Calculated properties

Q: What does PBEsol ΔSCF on HSE06 geometries give for a Si atom (bonded to 4 O at 1.59 to 1.68 Å; 2.3 Å from the defect's centre; 2.5 Å into the amorphous SiO2 from the interface) at interstitial H (charge +1; 2.8 Å into the amorphous SiO2 from the interface) in a stack of amorphous InGaZnO4 capped with amorphous SiO2 (model no. 2) (remark: atoms' shifts narrowly missed their lab check; one small model of the interface; the frozen core made Si's shifts 12% too large in test molecules)?
A: The core-level Si 2p binding-energy shift (relative to the mean line inside the amorphous SiO2 without the defect) is 0.40 eV, the initial-state part of the Si 2p shift (relative to the mean line inside the amorphous SiO2 without the defect) is 0.57 eV and the final-state (screening) part of the Si 2p shift (relative to the mean line inside the amorphous SiO2 without the defect) is -0.17 eV.

Q: What does PBEsol ΔSCF on r2SCAN geometries give for Si on Ge's site next to Si on Ge's site in rutile GeO2 [P42/mnm] (charge 0, atom: Si with 6 O at 1.79 to 1.88 Å, part of the defect) (remark: such values missed their lab check; the frozen core may make Si's shifts 10 to 20% too large)?
A: The core-level Si 2p binding-energy shift (relative to Si on Ge's site at charge 0) is 0.03 eV.

Q: What does r2SCAN ΔSCF on HSE06 geometries give for a Si atom (bonded to 1 O at 1.72 Å, 1 H at 1.73 Å and 3 Si at 2.32 to 2.36 Å; bonded to the added H; 1.2 Å into the Si from the interface) at interstitial H (charge -1; 2.6 Å into the Si from the interface) in a stack of Si(110) with an overlayer of SiO2 (remark: atoms' shifts narrowly missed their lab check; one small model of the interface; the frozen core made Si's shifts 12% too large in test molecules)?
A: The core-level Si 2p binding-energy shift (relative to the mean line inside the Si without the defect) is -0.20 eV.

Q: What does HSE06 ΔSCF on r2SCAN geometries give for a vacancy–Si defect pair (V_{O}–Si_{La}) in A-La2O3 (charge +3, on the O site with 6 La at 2.73 Å and the O site with 4 La at 2.37 to 2.45 Å, atom: Si with 4 O at 1.66 to 1.68 Å, part of the defect) (remark: such values missed their lab check; the frozen core may make Si's shifts 10 to 20% too large)?
A: The core-level Si 2p binding-energy shift (relative to Si on La's site at charge +1) is 0.17 eV.

Task: estimate the PBEsol ΔSCF on HSE06 geometries result for a Si atom (bonded to 1 P at 2.33 Å and 3 Si at 2.37 to 2.42 Å; bonded to the added P; 1.6 Å into the Si from the interface) at a Si dangling bond (backed by two Si and one O) with P in place of the Si (charge 0; 0.4 Å into the Si from the interface) in a stack of Si(001) with an overlayer of HfO2 (remark: atoms' shifts narrowly missed their lab check; one small model of the interface; the frozen core made Si's shifts 12% too large in test molecules).
Answer: core-level Si 2p binding-energy shift (relative to the same atom without the defect) 0.24 eV, initial-state part of the Si 2p shift (relative to the same atom without the defect) 0.29 eV and final-state (screening) part of the Si 2p shift (relative to the same atom without the defect) -0.05 eV

Task: estimate the HSE06 ΔSCF result for a Si atom (bonded to 3 O at 1.62 to 1.65 Å and 1 Si at 2.32 Å; 1.3 Å from the defect's centre; 5.2 Å into the amorphous SiO2 from the interface) at an O vacancy (charge 0; 6.2 Å into the amorphous SiO2 from the interface) in a stack of monoclinic-phase (001) HfO2 on top of a-SiO2 (remark: atoms' shifts narrowly missed their lab check; one small model of the interface; the frozen core made Si's shifts 12% too large in test molecules).
Answer: core-level Si 2p binding-energy shift (relative to the same atom without the defect) -0.68 eV

Q: What does PBEsol ΔSCF on HSE06 geometries give for a Si atom (bonded to 3 Si at 2.35 to 2.37 Å and 1 Ge at 2.40 Å; 2.4 Å from the defect's centre; 7.6 Å into the Si0.75Ge0.25 from the other interface) at interstitial H (charge -1; 7.7 Å into the Si0.75Ge0.25 from the interface) in a stack of pseudomorphic silicon on Si0.75Ge0.25(001) (remark: atoms' shifts narrowly missed their lab check; one small model of the interface; the frozen core made Si's shifts 12% too large in test molecules)?
A: The core-level Si 2p binding-energy shift (relative to the same atom without the defect) is -0.28 eV, the initial-state part of the Si 2p shift (relative to the same atom without the defect) is -0.28 eV and the final-state (screening) part of the Si 2p shift (relative to the same atom without the defect) is 0.00 eV.

Task: estimate the HSE06 ΔSCF on r2SCAN geometries result for a P–Be defect pair (P_{C}–Be_{Si}) in 4H-SiC (4H polytype, charge -1, on the Si site with 4 C at 1.89 to 1.90 Å and the C site with 4 Si at 1.89 Å, atom: Si with 3 C at 1.86 to 1.87 Å and 1 P at 2.14 Å, 2.1 Å from the defect) (remark: such values missed their lab check; the frozen core may make Si's shifts 10 to 20% too large).
Answer: core-level Si 2p binding-energy shift (relative to the same site in the perfect crystal) -0.52 eV and core-level Si 2p binding-energy shift (relative to the mean over Si's sites in the perfect crystal) -0.50 eV